Calculated properties

| Compound | Case | Method | Remark | C-projected weight of the conduction-band edge [%] | Exchange splitting of the conduction band minimum (minority minus majority spin) [eV] |
|---|---|---|---|---|---|
| AlN (P63mc) with C on 6.25% of the Al sites (3.0×10²¹ cm⁻³) | periodic array of neutral dopants, at the undoped r2SCAN lattice, site symmetry m, no spin-orbit coupling | HSE06 on r2SCAN geometries | not checked against measurements | 5.2 | 0.084 |